Simulation summary

- La₂In₂I [P6₃/mmc, hexagonal], wavelength: 633, thickness: 10: r2SCAN+rVV10 CIELAB chroma C*_ab 3, α_sol (flat surface) 54 %, luminous transmittance in daylight (10 nm film) 31 %, energy width of the hyperbolic regime 0.00 eV, difference in %R between polarizations (λ = 633 nm) 8 points
- SbOCl [Pnma]: HSE06 computed band gap 3.33 eV
- Li9Y [R-3m], element: Y: PBEsol, harmonic softest optical mode frequency at q = 0 in GGA-PBEsol (negative if unstable) 31 cm-1, highest Γ-point phonon frequency without LO-TO splitting (PBEsol) 314 cm-1, min ω_ph(q) over cell-doubling q (PBEsol, < 0 if imaginary) 12 cm-1, most negative imaginary-mode wavenumber calculated with the PBEsol functional (0 if none) 0 cm-1, upper edge of the PBEsol phonon spectrum 320 cm-1, ⟨ω_ph⟩ from PBEsol 198 cm-1
- YCuSe₂ [P3m1, trigonal]: HSE06 computed smallest direct gap 2.49 eV
- Y₃Ni₃C₂ [P-4m2, tetragonal]: PBEsol, quasi-harmonic to first order PBEsol coefficient of linear thermal expansion (CLTE) at 300 K, averaged over the three axes 8.5 ppm/°C, linear thermal expansivity α averaged from 300 K to 1000 K using the PBEsol functional 9.5 ppm/°C, PBEsol Grüneisen parameter γ at 300 K 1.35, thermal pressure coefficient αK_T at 300 K (PBEsol) 2.99 MPa/K
- BaGa₂Al₂ [I4/mmm, tetragonal]: r2SCAN, from the optical spectrum ħω_p (Drude) 3.80 eV
- Ti₂InC MAX phase: isotropic Eliashberg theory in r2SCAN isotropic Eliashberg T_c (r2SCAN) 0.0 K; vs experiment: superconducting temperature 3.1 K
- Li₃AuS₂ [P4₂/mcm, tetragonal]: r2SCAN+rVV10 magnetic moment 0.00 μB per atom
- Na₂CuP [Cmcm, orthorhombic]: r2SCAN mass per unit volume 2.99 g/cc, E_hull (compound itself excluded from the hull) -37 meV atom⁻¹
- GaNH₂ [P-3m1, trigonal]: r2SCAN+D4 ΔE_f -0.32 eV atom⁻¹
- YAuIn [P-62m, hexagonal]: r2SCAN electrical resistivity of a square nanowire 8 nm wide at 300 K (r2SCAN) 20.4 μΩ-cm
- Li₂Mg(CN₂)₂ [P-3m1, trigonal]: HSE06 ΔE_f -0.64 eV atom⁻¹
- RbNbWO₆ [Imma, orthorhombic]: r2SCAN computed band gap 3.14 eV
- LaAu₃ [Pmmn, orthorhombic]: r2SCAN+rVV10 E_hull (compound itself excluded from the hull) 40 meV atom⁻¹, DOS at E_F 0.27 per eV per atom
- GeBrCl [Pc]: optB86b-vdW mass per unit volume 3.70 g/cc
- LiCa₃RuO₆ [R-3c, rhombohedral]: r2SCAN ΔE_f -2.52 eV atom⁻¹